We ran transition-state theory on r2SCAN+rVV10 (no better than guessing on published processes) on the initial uptake of isopropoxodimethylaluminium with no inhibitor on Cu2O(100) with 5.6 bridging OH per nm² (a model of copper's native oxide) versus amorphous SiO2 with 4.1 OH per nm² (precursor at 10 Pa) (remark: this method missed its lab check on sticking probabilities; first steps on ideal surfaces, not a film's selectivity; one patch of a glass that a learned potential made; the reference surface relaxed to a lower form; the slab has a lower form; this approach missed its lab check on selectivity; uptake on SiO2 may be too high) and found that its log₁₀ of the uptake-rate ratio of oxidized Cu to SiO2 at 150 °C is 0.0, its log₁₀ of the uptake-rate ratio of oxidized Cu to SiO2 at 250 °C is 0.0 and its log₁₀ of the uptake-rate ratio of oxidized Cu to SiO2 at 350 °C is 0.0.